Calculated properties

Crystal  Space group  Case  Theory  Remark  Result
yttrium nickel borocarbide  I4/mmm  r2SCAN-relaxed structure  r²SCAN with spin–orbit coupling + Boltzmann transport with a constant relaxation time  the same calculation in r2SCAN missed its lab check on Hall coefficients for a constant mean free path  initial slope dρ_H/dB of the ordinary Hall resistivity for B ∥ a at 295 K (negative if electron-like) -1.44 ×10⁻¹⁰ m³/C; low-field ordinary Hall coefficient RH at 295 K for B ∥ c -1.62 ×10⁻¹⁰ m³/C; ordinary ⟨RH⟩ (295 K, B → 0, orientation average) -1.50 ×10⁻¹⁰ m³/C
gas-phase reaction As(SiMe3)Cl2 → AsCl2 + SiMe3  -  -  ωB97M-V//PBE0-D3(BJ)  -  bond dissociation enthalpy (BDE) at 298 K 268.7 kJ/mol; reaction Gibbs free energy at 298 K and 1 bar 216 kJ/mol; reaction Gibbs free energy at 500 K and 1 bar 179 kJ/mol; reaction Gibbs free energy at 700 K and 1 bar 142 kJ/mol
outward hopping of B atoms at the Al3Sc(111) surface with Al/Sc termination  -  1.1 B/nm², subsurface (≤ 2.15 Å deep) → surface, most stable site of each  r²SCAN+rVV10 on rescaled rev-vdW-DF2 geometries  not checked against measurements; a host atom moved far off its site  ZPE-uncorrected overall barrier 0.91 eV
elementary step CH2CHCH2O* + * → CH2CHCHO* + H* on Rh(111)  -  -  rev-vdW-DF2  this method missed its lab check  activation barrier relative to the adsorbed reactant 0.22 eV
an adlayer of SiH3 on Si-terminated tetragonal MoSi2(112)  -  1.24 nm² cell  r²SCAN+rVV10//rev-vdW-DF2  not checked against measurements  average formation energy per adsorbate with respect to SiH4 and H2 gases, 7.3 adsorbates/nm² -0.46 eV; average formation energy per adsorbate with respect to SiH4 and H2 gases, 9.7 adsorbates/nm² -0.22 eV
TaC  Fm-3m  -  PBEsol on r²SCAN geometries  -  ΔHf (against diamond) -0.68 eV/atom
amorphous SiO2 with 4.1 OH/nm²  -  reaction O-H* + Ru(EtCp)2 → O-Ru(EtCp)* + EtCpH (Ru(EtCp)2 = bis(ethylcyclopentadienyl)ruthenium) at a full inhibitor layer of (3-aminopropyl)triethoxysilane (bound by APTES + H* → SiC7H18NO2* + C2H6O; 1.4 per nm²), lateral cell area: 1.45 nm²  ωB97M-V//r²SCAN+rVV10  not checked against measurements; an unconfirmed saddle; one patch of a glass that a learned potential made; the slab has a lower form  transition-state energy referenced to the reactants at infinite separation 1.90 eV; activation energy from the adsorbed state 2.89 eV
Cu(C6H4O2)(OH)(H2O)⁻ (aq)  -  square planar, doublet, ligand bound by 2 phenolic O; ligand, in any protonation state: catecholate  B3LYP-D4/C-PCM with no outer waters  -  O–H bond length for the most positively charged H 0.971 angstrom; zero point energy EZP 323.7 kJ/mol; CN_Cu 4
one CO molecule on free-standing graphene with a six-atom hole (one ring) whose 6 rim atoms are replaced by O  -  -  rev-vdW-DF2 on r²SCAN+rVV10 geometries  r2SCAN+rVV10 missed its lab check on the few such cases measured  E_ads (physisorption, negative = bound) -0.142 eV
HCOOH(a) → CHOH(a) + O(a) on the Mo(110) surface with a preadsorbed chlorine density of 8.9 atoms/nm²  -  simulation cell of 1.12 nm² in the surface plane  harmonic transition-state theory on rev-vdW-DF2  this method missed its lab check on clean surfaces' barriers; the layer rearranges into a higher form than its reference, and a lower one may exist  log10 k_fwd (s⁻¹) at 200 °C 5.0; log10 k_fwd (s⁻¹) at 300 °C 5.9; log10 k_fwd (s⁻¹) at 400 °C 6.5; log10(k_rev/s⁻¹) at 300 °C, per site at unit coverages 3.5
aluminum on gallium's site with extra fluorine near the interface of amorphous SiO2 on amorphous InGaZnO4, model 2  -  a-InGaZnO4 side of interface 1, d = 2.3 Å  HSE06  one site in one model; a metastable level; the glass itself may hold the carrier; the passivant doesn't stay bonded at the defect; this method missed its lab check  (0/-1) charge transition level above the VBM of amorphous InGaZnO4 0.28 eV
[MoO(OH)5]²⁻ in aqueous solution  -  distorted Oh, 2S+1 = 2  ωB97M-V/SMD//B3LYP-D4 with no outer waters  -  WBI(Mo–O_oxo) 1.70; lowest Mo–OH Wiberg bond index 0.41; Mo–OH Wiberg bond order (highest value) 0.60
gas-phase reaction InHBr2 → InHBr + Br  -  -  ωB97M(2)//PBE0-D3(BJ)  not checked against measurements  bond dissociation enthalpy (BDE) at 298 K 335.1 kJ/mol
m-zirconium oxide  -  fluorine interstitial (F_i), spin-polarized, total moment 2 μB at charge state +1 and 1 μB at charge state 0, not the lowest-energy structure but a metastable one at charge state 0  r2SCAN  the same atoms are lower as another defect; such values missed their lab check  effective mode energy in charge state +1, one-dimensional +1/0 configuration coordinate 29 meV; reorganization energy in charge state 0, from the optimized geometry of charge state +1 1.19 eV; Huang-Rhys parameter for charge state 0, from the relaxed geometry of charge state +1 30; effective mode energy in charge state 0, one-dimensional +1/0 configuration coordinate 35 meV; PL band width W(0 K) for electron capture by the +1 state 0.49 eV
GaN (space group P63mc) with 2.08% Mg occupancy of the Ga sites (9.2×10²⁰ Mg atoms per cm³)  -  periodic charge-neutral doping, pristine r2SCAN lattice constants, SOC not included  TASK on r²SCAN geometries  not checked against measurements  εv − εF for the undoped host with a jellium background at matched hole concentration 0.136 eV
surface reaction CH3OH_ads → CH3O_ads + H_ads on CoSi(100), Co/Si termination  -  -  RPBE//rev-vdW-DF2  -  activation barrier relative to the adsorbed reactant 0.89 eV; apparent activation energy relative to the gas-phase reactant 0.62 eV
parallel bilayer of BN with its upper layer shifted 1/6 of the cell's long diagonal from Ab Ab stacking  -  at -1% biaxial strain, sites lettered from the bottom, anions in capitals, Ab Bc is at 1/3  r²SCAN+rVV10  not checked against measurements  energy relative to Ab Bc stacking 14.93 meV per unit cell; interlayer distance between facing atomic planes 3.430 angstrom; out-of-plane potential difference (top minus bottom, in vacuum) 26.0 mV
bare Ru(0001)  -  (cyclopentadienyl)trimethoxohafnium adsorbed on a full inhibitor layer of bis(dimethylamino)dimethylsilane (bound by SiMe2(NMe2)2 → SiC6H17N2* + ½ H2; 1.9 per nm²), less one molecule per cell,, 1.57 nm² cell, gas at 10 Pa  transition-state theory on r²SCAN+rVV10  not checked against measurements; with estimated vibrations  log10 of the fractional coverage of physisorbed or chemisorbed intact molecules in equilibrium with the gas at 250 °C, not counting reactions -2.0
bare wurtzite ZnO(10-10)  -  ordered monolayer of the thiol C12H26S (R-SH → RS* + H*, R = dodecyl, H* on a surface anion), 4.47 molecules per nm², 3 per cell  optB88-vdW on rev-vdW-DF2 geometries  not checked against measurements  reaction energy per molecule relative to the uncoated surface and gas-phase molecules (negative = favorable) -3.16 eV
titanium monosilicide  Pnma  aluminum on the silicon site (Al_Si)  RPBE  not checked against measurements  defect formation energy relative to the lowest-energy Al site at the Ti-rich limit where a native defect becomes spontaneous 0.00 eV; defect formation energy relative to the lowest-energy Al site at the Si-rich limit where a native defect becomes spontaneous 1.95 eV; formation energy relative to the most stable Al site, at the midpoint of the chemical potential range 0.00 eV
a parallel bilayer of PtS2 on HfS2 sliding from AbC AbC to AbC BcA stacking  -  sites lettered from the bottom, anions in capitals, strained to a common lattice  HSE06-D3(BJ) on r²SCAN+rVV10 geometries  not checked against measurements  change in the electrostatic potential discontinuity, top-side minus bottom-side vacuum 72.6 mV; switchable 2D polarisation (half the magnitude of the change in vertical dipole per unit area) 0.321 pC/m
a free-standing (001) film of 6 cation layers cut from polar orthorhombic (Pca21) Hf0.5Zr0.5O2  -  polar axis c, Hf and Zr in alternate planes, 1×2 cell, with 2 × (OH⁻ added on the positive face and H⁺ added on the negative face), doped with 2 Gd for Hf and 1 O vacancy per 53 Å² cell, dopants in the outermost cation layer at the polarization's positive face  r²SCAN+rVV10  not checked against measurements; includes a lasting rearrangement of the host; sensitive to the arrangement of H; the k-mesh can miss a band edge; 4f levels left out  ionization potential of the positively poled surface 6.50 eV; ionization potential (IP) of the negative polar face 5.52 eV; E_vac − E_CBM at the positive polar face 2.67 eV; electron affinity of the negative polar surface 1.68 eV; theoretical band gap (counting any surface states) 3.83 eV
SiHCH3(a) → CH3(a) + SiH(a) on the nickel (111) surface  -  -  rev-vdW-DF2  not checked against measurements  reaction energy at infinite separation of the adsorbed species 0.43 eV
gas-phase reaction GeF4 → GeF3 + F  -  -  a collision-limit estimate on r²SCAN-D4//PBE0-D3(BJ)  not checked against measurements  log10 of the upper limit to the high-pressure-limit rate constant (s⁻¹) at 200 °C -37.7; log10 of the upper limit to the high-pressure-limit rate constant (s⁻¹) at 300 °C -28.0; log10 of the upper limit to the high-pressure-limit rate constant (s⁻¹) at 400 °C -21.1
C2H2 adsorbed on the I-precovered (3.2 nm⁻²), Al/Ni-terminated NiAl(110) surface  -  simulation cell of 0.94 nm² in the surface plane  rev-vdW-DF2  -  net Bader charge of the adsorbate -1.48 e; change in surface work function after adsorption -0.19 eV; top harmonic vibrational frequency of the adsorbed species 2950 cm⁻¹
gas-phase dissociative electron attachment e⁻ + CH2=C=O → CO + CH2⁻  -  parent molecule: ketene  CCSD(T)//ωB97X-D3(BJ)  not checked against measurements  thermochemical onset at 0 K 2.63 eV
amorphous InGaZnO4  -  O atom (bonded to 1 In and 3 Zn; 2.73 Å from the defect) at interstitial H (charge +1; as a hydroxyl; nearest metals Zn at 2.4 Å, Zn at 2.5 Å, Zn at 2.6 Å, In at 2.7 Å and Zn at 2.9 Å)  LAK on r²SCAN geometries  such values missed their lab check; a learned potential made the glass; includes a lasting rearrangement of the glass  ¹⁷O QCC (C_Q) -2.32 MHz
reaction [WOF5(OH)]²⁻ + HF ⇌ [WOF6]²⁻ + H2O in aqueous solution  -  -  LC-ωPBE-D3(BJ)/SMD//B3LYP-D4 with no outer waters  not checked against measurements, and ωB97M-V/SMD's mean absolute error on binding constants is 8.1 log units  log K at 25 °C 7.9
amorphous Al2O3 with 7.2 OH groups/nm²  -  F atom (bonded to W; one of 6 alike) of intact adsorbed WF6, areal coverage of 0.90 per square nanometer  HSE06 ΔSCF on r²SCAN+rVV10 geometries  not checked against measurements; one small patch, and a learned potential made the glass; the surface is metastable, as it has a lower form; a bond of the surface opens; less sure, as electrons probably drifted into a level that the hole pulls down  F 1s binding energy shift relative to F bonded to W in gas-phase WF6 -2.43 eV
surface reaction HCO_ads → CO_ads + H_ads on NiSi(111), Ni/Si termination  -  -  harmonic transition-state theory on r²SCAN+rVV10//rev-vdW-DF2  the same calculation in rev-vdW-DF2 missed its lab check on barriers; a much lower path may exist  log10 k_fwd (s⁻¹) at 200 °C -1.7; log10 k_fwd (s⁻¹) at 300 °C 1.2; log10 k_fwd (s⁻¹) at 400 °C 3.2; log10(k_rev/s⁻¹) at 300 °C, per site at unit coverages 4.7
H atom loss from gaseous SiH3(SH) to form SiH2(SH)  -  -  r²SCAN-D4//ωB97X-D3(BJ)  not checked against measurements  dissociation energy at 0 K 3.61 eV
the reactant complex of the gas-phase reaction Al(CH3CH(CH3)O)(CH3)2 + Si(NH2)(OSiH3)3 → Al(NHSi(OSiH3)3)(CH3)2 + CH3CH(CH3)OH  -  singlet; second reactant: a molecular model of an amino group on oxide; surface modeled: silicon oxynitride  PW6B95-D3(BJ)//ωB97X-D3(BJ)  not checked against measurements  ΔH_298 with respect to the isolated reactants -118.6 kJ/mol